Calculated properties

Compound; Case; Theory; Remark; net Hf atom uptake per ALD cycle at 300 °C [atoms/nm²]; net Si atom uptake per ALD cycle at 300 °C [atoms/nm²]; net Hf atom uptake per ALD cycle at 400 °C [atoms/nm²]; net Si atom uptake per ALD cycle at 400 °C [atoms/nm²]
thermal ALD of HfSi on Si-terminated HfSi(210) (setting with b < c < a) by sequential exposure to HfF4, Si2Cl6 and finally H2; doses: 10 Pa for 2 s then 100 Pa for 10 s then 100 Pa for 10 s, with 5 s purges; a mean-field microkinetic model on rev-vdW-DF2 (worse than guessing on published processes); "this model missed its lab check; some by-products' volatility is assumed; no growth of HfSi; that may be false, as this functional puts deposition too far uphill"; 0.00; 0.00; 0.00; 0.00